Computed values

When the etch step (*Si)2(*SiH)SiF + HF(g) + H2O(g) → (*Si)2SiF2 + *SiH2 + H2O(g) (HF breaking the Si-Si dimer bond, with H2O as the proton's relay; biaxially strained by -2%) on (2×1)-reconstructed Si(100) surface with each dimer atom capped by a single H (cell area 1.14 nm²) is calculated with r2SCAN+rVV10, the Si-F distance at the transition state (a bond that the reaction forms) is 1.67 Å, the O-H distance at the transition state (a bond that the reaction forms) is 1.01 Å, the Si-H distance at the transition state (a bond that the reaction forms) is 2.08 Å, the scissile F–H bond length in the transition structure is 1.53 Å, the scissile O–H bond length in the transition structure is 1.05 Å and the scissile Si–Si bond length in the transition-state geometry is 3.25 Å.